Simulation summary

[r2SCAN+rVV10] a-SiO2 with a surface OH coverage of 4.1 per nm², reaction O-[C2H6ClSi]* + MoO2Cl2 → O-MoOCl2(O[C2H6ClSi])* at a full inhibitor layer of dichlorodimethylsilane (bound by SiMe2Cl2 + H* → SiC2H6Cl* + HCl; 2.8 per nm²), less one molecule per cell,, in-plane cell area 1.45 nm² (remark: an unconfirmed saddle; one patch of a glass that a learned potential made; the slab has a lower form): shorter reacting Si-O distance at the transition state = 1.84 Å, longer reacting Si-O distance at the transition state = 1.98 Å, dTS(Mo–O), reacting atoms = 2.18 Å
[r2SCAN+rVV10] a-Al2O3 with a surface OH coverage of 7.2 per nm², reaction O-[C5H15N2Si]* + MoO2Cl2 → O-MoOCl2(O[C5H15N2Si])* at a full inhibitor layer of tris(dimethylamino)(methyl)silane (bound by SiMe(NMe2)3 + H* → SiC5H15N2* + C2H7N; 1.8 per nm²), in-plane cell area 1.11 nm² (remark: one patch of a glass that a learned potential made; other bonds change too; the slab has a lower form): shorter reacting Si-O distance at the transition state = 1.76 Å, longer reacting Si-O distance at the transition state = 1.94 Å, dTS(Mo–O), reacting atoms = 2.01 Å